Simulation summary

r²SCAN run on (31-1)-oriented ordered AgIn0.75Al0.25Se2O8 surface (space group C2/m, No. 12) finished: γ_surf = 0.39 J/m2
r²SCAN run on RhPtCa2O6 (space group P21/c, No. 14) finished: volumetric mass density = 6.90 g cm⁻³, energy above the lowest-energy combination of other phases = 41 meV/atom, cohesion energy = 5.05 eV/atom